[r²SCAN shifted to the HSE06 gap] TcAgNaCl6 in P-31c, #163: ordinary refractive index at 589 nm = 2.19, index of refraction for c-polarized light (589 nm) = 2.22
[r²SCAN shifted to the HSE06 gap] BiAgSr3O6 in R-3c, #167: direct absorption edge (α = 1 μm⁻¹) = 3.35 eV, theoretical onset–gap separation (E_onset − E_gap) = 0.76 eV, direct absorption edge (α = 10 μm⁻¹) = 4.25 eV, direct absorption coefficient at 589 nm = 0.00 per μm, maximum theoretical PV efficiency for a 0.5-micrometer-thick absorber (direct absorption only) = 3.3 %
[r²SCAN+rVV10] ScCuKCl6 in C2, #5: m*_DOS (electrons) = 4.5 m_0, Nc at 300 K = 2.4e+20 per cm³, energy difference from the first conduction band to the next with the same spin = 2.58 eV, energy separation to the opposite-spin conduction band minimum = 2.67 eV, effective mass of a hole (m*h) = 12 m_0, effective hole mass for density of states calculations = 9.5 m_0
[r²SCAN+U] Ti2Mn2O7 in C2/m, #12: saturation magnetisation μ_0M_s = 0.68 T
[DFT (r2SCAN)] BaAgAu4In2 in R-3m: L* = 85, a* coordinate in CIELAB color space = 2, b* (CIELAB color) = 1, chroma in the CIE L*a*b* colour space = 2
[DFT (r2SCAN)] ZrSi in Pnma, #62: B/G ratio = 1.54, longitudinal sound velocity = 7.04 km s⁻¹, shear-wave speed cs = 4.16 km s⁻¹, vm = 4.60 km s⁻¹, T_Debye = 527 K, minimum phonon thermal conductivity = 1.3 W/mK
[DFT (r2SCAN)] AgRu2La4 in P1, #1, Ru-99 Moessbauer spectrometry: mean IS (vs. metallic Ru) = 0.00 mm/s
[r²SCAN+rVV10] CuBiSe2 in Pnma, #62: elastic stiffness C44 = 24.1 GPa, elastic stiffness C55 = 17.4 GPa, elastic stiffness C66 = 21.5 GPa
[r²SCAN+U] SnNpNa2O6 in P21/c, #14: net magnetic moment μ = 0.00 μ_B/atom
[r²SCAN+rVV10] MgSHI in P63mc, #186: n(H 1s) per atom summed over filled states = 0.5, barycentre of the filled part of the H 1s band referenced to the valence band edge Ev = -5.32 eV, n(S 3p) per atom summed over filled states = 5.0, barycentre of the filled part of the S 3p band referenced to the valence band edge Ev = -2.84 eV, n(I 5p) per atom summed over filled states = 5.7, barycentre of the filled part of the I 5p band referenced to the valence band edge Ev = -1.53 eV
[DFT (r2SCAN)] TlKRb2F6 in P21/c, #14: average Bader volume per Rb atom = 27.1 Å^3, average Bader volume per K atom = 18.9 Å^3, average Bader volume per Tl atom = 15.0 Å^3, average Bader volume per F atom = 17.8 Å^3
[r²SCAN shifted to the HSE06 gap] double perovskite OsLa2NaO6: theoretical onset–gap separation (E_onset − E_gap) = 0.21 eV, direct absorption edge (α = 10 μm⁻¹) = 2.94 eV, direct absorption coefficient at 589 nm = 0.00 per μm, maximum theoretical PV efficiency for a 0.5-micrometer-thick absorber (direct absorption only) = 6.1 %
[DFT (r2SCAN)] Ga4AuCa5 in P4/mmm, #123: hyperbolic bandwidth = 0.00 eV, average imaginary part of the interband relative permittivity (800–2500 nm) = 23
[r²SCAN+U] clinopyroxene MnSrGe2O6: elastic stiffness C11 = 173 GPa, elastic stiffness C12 = 78.6 GPa, elastic stiffness C13 = 69.0 GPa, elastic stiffness C22 = 139 GPa, elastic stiffness C23 = 66.3 GPa, elastic stiffness C33 = 190 GPa
[r²SCAN+rVV10] URbI2Br8 in P-1, #2: average QTAIM charge of Rb = 0.86 e, average QTAIM charge of U = 2.25 e, average QTAIM charge of I = 0.18 e, average QTAIM charge of Br = -0.43 e
[DFT (r2SCAN)] PtPdRhSc in Pmmm, #47: resistivity × MFP, worst axis = 8.52 ×10⁻¹⁶ Ω m²